Simulation summary

At the r²SCAN level, cubic Cu4As6N12O (space group I-43m) (at p = 3 GPa) shows a volume of 13 Å³ per atom.